First-principles data

TaNbMo2As8 (#6) by r2SCAN -> mean nearest-neighbour (NN) distance of niobium for a coordination number of 11 2.850 angstrom, mean nearest-neighbour (NN) distance of tantalum for a coordination number of 11 2.846 angstrom